First-principles data

r²SCAN+rVV10 predicts that O2 Se1 (space group Pbcm, no. 57) has a density of 4.40 g/cm³, an energy above competing phases of 32 meV/atom and a cohesive energy of 3.52 eV/atom. Measurements on O2 Se1 (downeyite, P42/mbc) find a density of 4.15 g/cm³.

a learned potential, quasi-harmonic to first order, on a structure that the potential relaxed and DFT didn't gives NbNiB (space group Pnma) a thermal expansion along c at 300 K by a learned potential of 8.3 10⁻⁶/K.

r²SCAN predicts that Ga6 Ti3 Zn1 (space group Cmmm, no. 65) has a shear modulus of 71 GPa and a Young's modulus of 176 GPa.

r²SCAN+U gives K1 Mn1 O2 (space group P2$_{1}$/m, no. 11) a density of 3.53 g/cm³ and an energy above competing phases of -67 meV/atom.

spin-polarised G0W0 from HSE06 predicts that F3 Mn2 O1 (space group Imma, no. 74) has a margin from the conduction edge up to the lowest empty d level by G0W0 from HSE06 of 0.00 eV.

GGA-PBE gives MnSn(BO3)2 (space group R-3) a density of 4.64 g/cm³, an energy above competing phases of -2 meV/atom and a cohesive energy of 5.80 eV/atom. Experiment gives it a density of 4.73 g/cm³ (tusionite).

r²SCAN gives Al2 Ca1 O4 (space group P2/m, no. 10) a formation energy of -3.23 eV/atom. In the lab, Al2 Ca1 O4 (P21/c) shows a formation enthalpy of -2327 kJ/mol (298 K).

r²SCAN predicts that Al1 Lu1 Ni4 (space group Cmmm, no. 65) has a density of 8.99 g/cm³, an energy above competing phases of -8 meV/atom, a cohesive energy of 4.93 eV/atom and a states at Fermi level of 0.48 per eV per atom.